DFT results

r2SCAN+rVV10 predicts that Cs2MnCl4F2 (space group I4/mmm) has a volumetric mass density of 3.52 g/cm^3, an energy relative to competing phases of 30 meV atom⁻¹ and a cohesive energy of the solid of 3.57 eV atom⁻¹.
r2SCAN+rVV10 predicts that Ba2ScTaSe6 (space group P-3m1) has a net spin moment of 0.00 μB/atom.
derived from diffusion Monte Carlo on cohesion (with LDA's fixed nodes, against r2SCAN) predicts that cubic BaZrO3 (space group Pm-3m) has a downward DMC correction to the cohesive energy of 0.00 eV atom⁻¹.
r2SCAN+rVV10 gives Cl4 Ga1 I3 Tc1 (space group P2₁/m, No. 11) a volumetric mass density of 4.20 g/cm^3, an energy relative to competing phases of 42 meV atom⁻¹ and a cohesive energy of the solid of 2.94 eV atom⁻¹.